Simulation summary

When BeMg₃O₄ (P6₃mc) is calculated with r²SCAN, the volume is 10 Å³/atom.

When InAl2B2As5 (Imm2) is calculated with r²SCAN, the volume is 20 Å³/atom.